Calculated properties

With r2SCAN, we obtain for a substitutional lead impurity at the yttrium site (Pb_Y) in Ga₂InN₄Y in I4̄ (1/4 substitution) (remark: doubtful) a net magnetic moment of the simulation cell (spin only) of 0.374 μB and a largest single-site spin moment (m_max) of 0.059 μB.

Calculations on the (10-10) surface of 2H-SiC in P63mc (8.0 Å film, hydrogen-capped) with PBE yield an ionization energy of 5.00 eV.